Simulation summary

crystal; symmetry; system; theory; result
cadmium mercury sulfide (CdHgS2); P3m1, No. 156; (11-20) face, slab thickness = 6.2 Å; DFT (PBEsol); surface energy per unit area 0.32 J/m2
Sn3Ge2Si; P3m1; Bi substituting for Sn (next to 3 Ge and 1 Sn), 1 in 12; SCAN; D(E) averaged from about 0.4 eV below to about 0.4 eV above EF 0.133 states/eV per atom